First-principles data

DFT (LDA) predicts that Cd3In2SnO8 (Cm, no. 8) has an avg. distance from In to its 5 NNs of 2.082 Å.